First-principles data

DFT-PBE gives OsMnSrO4 (space group I4mm) a total magnetic moment per atom of 0.7 μB/atom. WC predicts that In2Pd3Ag3Au2 (space group Pm) (Pm ordering, 58% unlike pairs) (remark: doubtful: it includes the strain energy of another functional's geometry) has an E − E(Pm order, 67% unlike pairs) of 5.837 meV atom⁻¹. MS2 predicts that bcc Fe (space group Im-3m) has a DOS within ~0.2 eV of EF of 0.806 states/eV per atom, an average vF of 4.830 10⁵ m/s, a spin polarization P close to the Fermi level of 43.83 % and a maximum local spin moment of 2.099 μB. When it is measured, the ordered moment is 2.18 μB (for Fe, spin moment, 3d plus 4s, neutron diffraction). MACE-MPA-0 (machine-learned potential) predicts that fluorite-type In2Pt (remark: without LO-TO splitting) has a maximum zone-center phonon frequency (no LO-TO splitting) of 130 cm⁻¹.